Computed values

| Formula | System | Functional | Remark | Spin-only total magnetic moment of the supercell, charge state -1 [μB] |
|---|---|---|---|---|
| Ti on Si's site with added H near the interface of nitrided SiO2 on the polar faces of 4H-SiC | nitrided SiO2/4H-SiC interface 1 (Si face, (0001)), 3.1 Å into the 4H-SiC | HSE06 | one site in one model; its depth differs with its charge | 0.00 |